Relaxed structures from a DFT study of these cases:
- bulk monoclinic (P21/c) HfO2; clamped to the polar phase's lattice in its (001) plane, twofold axis a along the polar phase's long axis
- bulk rock-salt TaN; stress-free
- a shorted capacitor of monoclinic (P21/c) HfO2 (001) between Ta-ended TaN(111) electrodes; 8 cation planes thick, clamped to the polar phase's lattice, twofold axis a along the polar phase's long axis, rock-salt TaN strained to fit the film, abrupt single-domain model

They can include metastable forms, forms that only their symmetry keeps from distorting, and reference structures, such as a clean host or a free molecule. Many lattices were held, and may come from another functional. Learned potentials proposed many of the starting structures, and made any amorphous part.

A periodic stack of film and electrode (48 Hf, 30 N, 96 O and 40 Ta atoms), relaxed in r2SCAN+rVV10 with its third lattice vector free:
214
Lattice="5.2214 0 0 0 15.0354 0 -1.5296 0.0391 31.2666" pbc="T T T"
Hf 2.783 7.278 0.006
Hf 2.64 2.251 0.212
O 1.494 3.971 0.444
O 1.712 14.033 0.485
O 3.822 10.83 0.981
O 3.917 5.789 1.143
O 1.148 11.249 1.143
O 3.879 0.8 1.259
O 1.276 6.41 1.286
O 1.198 1.293 1.385
O 3.518 3.164 1.855
O 3.329 8.148 1.954
Hf 2.368 9.886 2.228
O 3.313 12.994 2.172
Hf 2.329 4.815 2.255
Hf 2.344 14.729 2.37
Hf 4.906 7.007 2.642
Hf 4.953 11.958 2.619
Hf 4.936 1.947 2.77
O 0.727 8.763 2.786
O 0.674 13.714 2.942
O 0.853 3.626 3.022
O 3.811 10.435 3.626
O 3.793 5.435 3.683
O 3.805 0.396 3.777
O 1.274 5.972 3.841
O 1.323 10.969 3.826
O 1.284 0.901 3.934
O 4.265 2.719 4.606
O 4.343 7.71 4.566
O 4.432 12.602 4.693
Hf 0.166 9.44 4.812
Hf 0.163 4.427 4.855
Hf 0.141 14.388 4.907
Hf 2.747 1.538 5.331
Hf 2.765 6.578 5.254
Hf 2.782 11.582 5.266
O 1.739 8.327 5.464
O 1.806 13.341 5.492
O 1.695 3.273 5.559
O 3.917 10.023 6.241
O 3.898 5.039 6.263
O 3.907 15.032 6.322
O 1.191 5.573 6.438
O 1.191 10.569 6.439
O 1.189 0.513 6.501
O 3.359 2.267 7.241
O 3.352 7.292 7.196
O 3.327 12.247 7.249
Hf 2.326 4.015 7.442
Hf 2.327 9.031 7.432
Hf 2.336 14.01 7.475
Hf -0.279 1.146 7.898
Hf -0.281 6.184 7.856
Hf -0.282 11.165 7.866
O 0.743 2.898 8.099
O 0.737 7.932 8.081
O 0.721 12.918 8.093
O 3.805 4.641 8.842
O 3.798 9.625 8.858
O 3.799 14.628 8.891
O 1.299 5.167 9.021
O 1.292 0.119 9.07
O 1.3 10.17 9.055
O 4.355 1.862 9.812
O 4.377 6.876 9.819
O 4.361 11.863 9.831
Hf 0.155 3.614 10.014
Hf 0.158 8.629 10.047
Hf 0.158 13.611 10.056
Hf 2.762 5.785 10.437
Hf 2.772 0.744 10.47
Hf 2.771 10.764 10.481
O 1.737 2.492 10.671
O 1.772 7.548 10.663
O 1.745 12.503 10.716
O 3.909 4.247 11.411
O 3.908 9.226 11.474
O 3.908 14.222 11.474
O 1.191 4.763 11.589
O 1.2 14.757 11.649
O 1.182 9.772 11.672
O 3.404 1.487 12.352
O 3.291 6.453 12.421
O 3.359 11.468 12.449
Hf 2.351 3.222 12.581
Hf 2.317 8.213 12.647
Hf 2.333 13.217 12.658
Hf -0.264 5.408 13.005
Hf -0.286 0.332 13.057
Hf -0.289 10.354 13.101
O 0.665 7.193 13.219
O 0.834 2.04 13.306
O 0.755 12.085 13.346
O 3.814 3.858 13.978
O 1.293 4.364 14.135
O 3.775 8.826 14.087
O 3.823 13.823 14.071
O 1.304 14.36 14.229
O 1.287 9.36 14.287
O 4.245 1.134 14.89
O 4.424 6.081 14.97
Hf 0.162 2.813 15.142
O 4.372 11.032 15.127
Hf 0.146 7.837 15.294
Hf 0.192 12.788 15.27
Hf 2.754 5.066 15.541
O 1.786 6.801 15.74
Hf 2.731 9.908 15.686
Hf 2.769 14.98 15.657
O 1.769 11.647 15.957
O 1.58 1.595 16.058
O 3.9 3.467 16.527
O 3.822 13.386 16.626
O 1.22 3.96 16.653
O 3.951 8.545 16.77
O 1.181 14.006 16.768
O 1.276 8.965 16.932
O 3.386 5.762 17.427
O 3.604 0.79 17.467
Hf 2.458 2.509 17.7
Hf 2.315 12.518 17.905
Hf -0.241 4.678 18.024
Hf 2.4 7.458 18.001
Hf -0.132 9.948 18.127
O 3.155 10.68 18.15
Hf -0.394 14.359 18.212
O 0.346 11.945 18.289
O 0.724 6.385 18.366
O 1.665 4.06 19.089
O 4.08 3.029 19.163
O 1.539 1.516 19.329
O 1.427 13.866 19.371
Ta 0.592 6.277 20.433
Ta 3.069 10.619 20.35
Ta 3.225 4.568 20.545
Ta 0.547 12.146 20.455
Ta 3.305 1.553 20.611
Ta 0.673 3.04 20.606
Ta 3.182 13.668 20.581
Ta 0.567 9.16 20.718
Ta 0.664 0.16 20.772
Ta 3.18 7.654 20.799
N -1.057 3.091 21.828
N 4.152 6.002 21.768
N 4.022 9.318 21.836
N 4.042 12.113 21.754
N 4.123 0.105 21.922
N 1.397 4.65 21.871
N 1.411 7.608 22.045
N 1.374 10.74 21.973
N 1.325 13.586 22.039
N 1.444 1.666 22.057
Ta 2.437 6.126 23.227
Ta -0.479 7.607 23.189
Ta 2.427 0.106 23.319
Ta 2.465 3.189 23.262
Ta -0.464 4.619 23.257
Ta 2.411 9.244 23.259
Ta -0.479 10.696 23.279
Ta 2.408 12.195 23.301
Ta -0.509 13.581 23.317
Ta -0.474 1.624 23.363
N 0.554 0.096 24.428
N 0.618 3.146 24.425
N 0.585 6.154 24.358
N 0.536 9.137 24.39
N 0.578 12.15 24.535
N 2.989 7.685 24.645
N 2.95 1.653 24.753
N 3.014 4.703 24.75
N 3.033 10.698 24.789
N 2.983 13.681 24.822
Ta -1.179 3.174 25.815
Ta -1.189 0.18 25.922
Ta 1.104 1.61 25.916
Ta 1.142 4.692 25.859
Ta -1.144 6.254 25.862
Ta 1.16 7.64 25.878
Ta -1.175 9.139 25.899
Ta 1.157 10.59 25.92
Ta -1.175 12.228 25.992
Ta 1.131 13.709 25.953
N 2.125 3.133 27.121
N 2.243 6.249 27.141
N 2.157 12.227 27.136
N 2.194 9.094 27.206
N 2.171 0.149 27.309
N -0.554 4.694 27.256
N -0.454 10.517 27.342
N -0.595 1.709 27.351
N -0.474 7.722 27.424
N -0.584 13.832 27.412
Ta 2.904 4.639 28.407
Ta 0.387 12.181 28.381
Ta 3.001 10.675 28.461
Ta 0.343 0.231 28.634
Ta 2.895 1.759 28.573
Ta 0.264 3.247 28.568
Ta 0.387 6.166 28.597
Ta 3.021 7.689 28.724
Ta 2.976 13.558 28.748
Ta 0.5 9.216 28.826
O 2.029 3.283 29.85
O 2.142 5.969 29.807
O -0.512 1.771 30.016
O 1.903 0.738 30.089
O 2.844 13.449 30.816
O 3.223 7.891 30.889
Hf -1.259 5.477 30.966
O 0.414 9.154 31.025
Hf 3.701 9.887 31.051
Hf -1.411 0.121 31.155
Hf 1.169 12.375 31.179
